Computed values

O interstitial in amorphous In-Ga-O (In:Ga = 1:1), mean over sites, Fermi level at the conduction band minimum, against ½O2 / r2SCAN (remark: a learned potential made the glass; not checked against measurements, and a related check on crystals missed) / formation energy in charge state 0: 0.92 eV / formation energy in charge state -2: -0.68 eV
a-Ga2O3, O atom (bonded to 3 Ga at 1.82 to 1.87 Å), quenched structure 1, no defects / r2SCAN (remark: such values missed their lab check; a learned potential made the glass) / C_Q(¹⁷O): 4.92 MHz / EFG asymmetry parameter η: 0.13
interstitially incorporated Mo in amorphous InGaZnO4, q = +5, mean over supercells / HSE06 on r2SCAN geometries (remark: not checked against measurements; a learned potential made the glass; charge or spin leaves the guest in some cells; an electronic state is unsure; a saddle is unconfirmed; a lower path may be missing) / migration barrier over 10 Å from the lowest-energy site: 6.88 eV
gas-phase electron-impact dissociative ionization Si(O)HBr + e⁻ → H⁺ + SiOBr + 2e⁻ / r2SCAN-D4//ωB97X-D3(BJ) (remark: not checked against measurements) / thermochemical threshold at 0 K: 16.90 eV